AgTlSe2 (I-42d) | PBEsol | mass density 6.871 g/cm^3 | mean distance to the closest neighbouring atom 2.619 Å | a-axis length 6.096 Å | cell parameter along the c axis 12.23 Å | mean distance d_avg of the 4 nearest atoms from the Ag site 2.594 Å
ZrNb₂C₃ (P3̄m1, trigonal) | PBEsol | mass density 7.514 g/cm^3 | mean distance to the closest neighbouring atom 2.248 Å | a-axis length 3.196 Å | cell parameter along the c axis 7.821 Å | mean distance d_avg of the 6 nearest atoms from the Zr site 2.303 Å